DFT results

When Bi₆NiBr in Cm is calculated with r2SCAN+rVV10, the total magnetic moment per atom is 0.0 μ_B/atom. We ran r2SCAN+rVV10 on Ag2PbMgSe4 in I-4 and found that its total magnetic moment per atom is 0.0 μ_B/atom.